r²SCAN+rVV10 gives Pm-3n V3Sb(111) on R-3m RbTmS2(0001) a shortest interatomic distance across the interface of 3.80 angstrom and a potential step due to the interface dipole of 2.26 eV.